We ran MS-PBEl on Cd$_{2}$SnGeAs$_{4}$ [C2] and found that its cell volume per atom is 27.3 Å^3/atom.